DFT results

cubic antiperovskite Ca3SnO, under biaxial strain of +2.25% in the (110) plane, other dimensions fixed by PET-OMat-S+D3(BJ) (machine-learned potential) -> energy relative to the unstrained cell 9.946 meV/atom, mean in-plane stress, positive in tension 3.073 GPa
Si2CN4 in Aea2, under biaxial strain of +1% in the (001) plane, other dimensions fixed by SevenNet-0+D3(BJ) (machine-learned potential) -> energy relative to the unstrained cell 3.248 meV/atom, mean in-plane stress, positive in tension 3.947 GPa
ordered In0.75Ga0.25Se0.75S0.25 in Cm, uniaxial [001] strain of +1% by DFT-LDA -> energy relative to the unstrained cell 0.562 meV/atom, uniaxial stress, positive in tension 0.676 GPa
Ca6Se3O2 in C2/m, -0.5% biaxial strain in the (001) plane by r2SCAN meta-GGA -> energy relative to the unstrained cell 0.443 meV/atom, mean in-plane stress, positive in tension -0.623 GPa
C in R-3m, shear strain of +2.4% between the [1-100] and [0001] directions by r2SCAN+rVV10 (remark: doubtful: the cell may not be fully relaxed) -> energy relative to the unstrained cell -0.122 meV/atom, shear stress -0.101 GPa
Pt3Pd in I4/mmm, under biaxial strain of +3% in the (001) plane, other dimensions fixed by EAM (force field) -> energy relative to the unstrained cell 43.70 meV/atom, mean in-plane stress, positive in tension 13.95 GPa
EuGe2-type BaSi2, biaxial ε∥ = -0.75%, (10-10) plane by SevenNet-0 (machine-learned potential) -> energy relative to the unstrained cell 0.230 meV/atom, mean in-plane stress, positive in tension -0.190 GPa
AgZn2InSe4 in I-42m, -1.5% biaxial strain in the (001) plane by PET-OMat-S+D3(BJ) (machine-learned potential) -> energy relative to the unstrained cell 1.824 meV/atom, mean in-plane stress, positive in tension -0.791 GPa
wurtzite GaN in P63mc, +1.2% uniaxial strain along [1-100] by PBEsol+D3 -> energy relative to the unstrained cell 1.376 meV/atom, uniaxial stress, positive in tension 3.310 GPa
ordered AlAs0.25Sb0.75 in P-4m2, uniaxial [100] strain of -1% by TPSS -> energy relative to the unstrained cell 0.765 meV/atom, uniaxial stress, positive in tension -0.857 GPa
wurtzite GaAs in P63mc, under biaxial strain of +3% in the (11-20) plane, other dimensions fixed by r2SCAN meta-GGA -> energy relative to the unstrained cell 21.49 meV/atom, mean in-plane stress, positive in tension 4.716 GPa
ordered Cd0.75Hg0.25S0.25Te0.75 in P3m1, uniaxial [11-20] strain of -0.5% by r2SCAN+D4+SOC -> energy relative to the unstrained cell 0.099 meV/atom, uniaxial stress, positive in tension -0.194 GPa
ordered In0.25Ga0.75P0.25As0.75 in R3m, uniaxial [1-100] strain of +3% by r2SCAN+rVV10 -> energy relative to the unstrained cell 7.047 meV/atom, uniaxial stress, positive in tension 3.234 GPa
CuGa2AsS2 in I-4m2, uniaxial [100] strain of +2% by r2SCAN meta-GGA -> energy relative to the unstrained cell 2.663 meV/atom, uniaxial stress, positive in tension 2.163 GPa
2H-WS2, uniaxial [11-20] strain of +1.5% by r2SCAN+D3(BJ) -> energy relative to the unstrained cell 2.870 meV/atom, uniaxial stress, positive in tension 3.437 GPa
LiAgGa2Te4 in I-4, uniaxial [110] strain of +1.2% by r2SCAN meta-GGA -> energy relative to the unstrained cell 0.541 meV/atom, uniaxial stress, positive in tension 0.474 GPa
Rb2InBiI6 in R-3, biaxial ε∥ = -3.6%, (11-20) plane by r2SCAN meta-GGA -> energy relative to the unstrained cell 6.491 meV/atom, mean in-plane stress, positive in tension -0.640 GPa
Sn3Pb2Si3 in P3m1, +1% biaxial strain in the (10-10) plane by r2SCAN meta-GGA -> energy relative to the unstrained cell 2.063 meV/atom, mean in-plane stress, positive in tension 1.063 GPa
MgBeGe2P4 in I-4, biaxial ε∥ = -1.2%, (001) plane by rSCAN -> energy relative to the unstrained cell 2.379 meV/atom, mean in-plane stress, positive in tension -1.609 GPa
chalcopyrite CuAlS2 in I-42d, under uniaxial strain of +3% in the [001] direction, other dimensions fixed by r2SCAN meta-GGA -> energy relative to the unstrained cell 6.246 meV/atom, uniaxial stress, positive in tension 3.582 GPa
Zr2PbGeS6Se2 in Cm, biaxial ε∥ = +1%, (100) plane by r2SCAN+D3(BJ) -> energy relative to the unstrained cell 1.231 meV/atom, mean in-plane stress, positive in tension 0.837 GPa
Rh2O3(II)-type In2O3, biaxial ε∥ = +3%, (001) plane by r2SCAN meta-GGA -> energy relative to the unstrained cell 20.04 meV/atom, mean in-plane stress, positive in tension 8.380 GPa
α-SnSe in Pnma, shear strain of +4.5% between the [010] and [100] directions by r2SCAN+rVV10 -> energy relative to the unstrained cell 2.925 meV/atom, shear stress 0.759 GPa
tetragonal perovskite PbTiO3, biaxial ε∥ = +2%, (110) plane by DFT (PBEsol) -> energy relative to the unstrained cell 5.755 meV/atom, mean in-plane stress, positive in tension 3.513 GPa
Bi4Sb2S3 in P-3m1, under biaxial strain of +2.25% in the (0001) plane, other dimensions fixed by r2SCAN+D3(BJ) -> energy relative to the unstrained cell 10.80 meV/atom, mean in-plane stress, positive in tension 2.575 GPa
Bi2S2Te in C2/m, -1.5% uniaxial strain along [100] by rev-vdW-DF2 -> energy relative to the unstrained cell 1.101 meV/atom, uniaxial stress, positive in tension -0.793 GPa
Sr2Ca4TeSe5 in C2, shear strain of +1.12% between the [100] and [010] directions by r2SCAN meta-GGA -> energy relative to the unstrained cell 0.347 meV/atom, shear stress 0.345 GPa
Hf2SnSb3 in P-4m2, biaxial ε∥ = +2.25%, (100) plane by PET-OMAD-S (machine-learned potential) -> energy relative to the unstrained cell 9.888 meV/atom, mean in-plane stress, positive in tension 2.939 GPa
Ga2NAs in P3m1, +1.5% biaxial strain in the (11-20) plane, other dimensions held by HSE06 hybrid DFT (remark: doubtful: the cell isn't fully relaxed) -> energy relative to the unstrained cell 5.084 meV/atom, mean in-plane stress, positive in tension 3.398 GPa
AlAs, shear strain of +1.5% between the [001] and [110] directions by r2SCAN meta-GGA -> energy relative to the unstrained cell 0.935 meV/atom, shear stress 0.874 GPa
GaAl5SbAs5 in P3m1, biaxial ε∥ = -3%, (0001) plane by DFT (PBEsol) -> energy relative to the unstrained cell 21.36 meV/atom, mean in-plane stress, positive in tension -4.997 GPa
purple plague (AuAl2) in Fm-3m, -1% biaxial strain in the (111) plane by PET-OMat-S (machine-learned potential) -> energy relative to the unstrained cell 0.432 meV/atom, mean in-plane stress, positive in tension -0.589 GPa